FeTi4V (space group C2/m, monoclinic) / r2SCAN + SOC / magnetocrystalline anisotropy coefficient: 0.0095 MJ/m³ / E_MCA: 0.0027 meV per magnetic atom
AlFe2Ni8 (space group C2/m, monoclinic) / r2SCAN + SOC / magnetocrystalline anisotropy coefficient: 0.17 MJ/m³ / E_MCA: 0.013 meV per magnetic atom / magnetic anisotropy field HK: 0.43 T / magnetic hardness parameter κ: 0.46 / theoretical maximum energy product: 195 kJ/m³
Co10CrGe5Ti4 (space group R-3m, rhombohedral) / r2SCAN + SOC / magnetocrystalline anisotropy coefficient: 0.011 MJ/m³ / E_MCA: 0.0015 meV per magnetic atom
Ca8Mn5O24Ti3 (space group P4/mmm, tetragonal) / r2SCAN + SOC / magnetocrystalline anisotropy coefficient: 0.015 MJ/m³ / E_MCA: 0.0083 meV per magnetic atom
GeMnO4 (space group Cmmm, orthorhombic) / r2SCAN + SOC / magnetocrystalline anisotropy coefficient: 0.024 MJ/m³ / E_MCA: 0.0084 meV per magnetic atom
FeNi2Pt6 (space group Fmmm, orthorhombic) / r2SCAN + SOC / magnetocrystalline anisotropy coefficient: 1.45 MJ/m³ / E_MCA: 0.38 meV per magnetic atom / magnetic anisotropy field HK: 5.2 T / magnetic hardness parameter κ: 1.93 / theoretical maximum energy product: 97 kJ/m³
NiPt5 (space group C2/m) / r2SCAN + SOC / magnetocrystalline anisotropy coefficient: 0.63 MJ/m³ / E_MCA: 0.35 meV per magnetic atom / magnetic anisotropy field HK: 4.7 T / magnetic hardness parameter κ: 2.66 / theoretical maximum energy product: 22 kJ/m³
CoY5Zn4 (space group P4/mmm, tetragonal) / r2SCAN + SOC / magnetocrystalline anisotropy coefficient: -0.065 MJ/m³ / E_MCA: -0.089 meV per magnetic atom
AlCMnMo (space group P-3m1, trigonal) / r2SCAN + SOC / magnetocrystalline anisotropy coefficient: 0.096 MJ/m³ / E_MCA: 0.029 meV per magnetic atom
Cu5Ni6Pd (space group Immm, orthorhombic) / r2SCAN + SOC / magnetocrystalline anisotropy coefficient: 0.0027 MJ/m³ / E_MCA: 0.0004 meV per magnetic atom
MoNi4Pt3 (space group I4/mmm, tetragonal) / r2SCAN + SOC / magnetocrystalline anisotropy coefficient: -1.83 MJ/m³ / E_MCA: -0.30 meV per magnetic atom
MgNiPt2 (space group Cmmm) / r2SCAN + SOC / magnetocrystalline anisotropy coefficient: 1.69 MJ/m³ / E_MCA: 0.59 meV per magnetic atom / magnetic anisotropy field HK: 18 T / magnetic hardness parameter κ: 6.26 / theoretical maximum energy product: 11 kJ/m³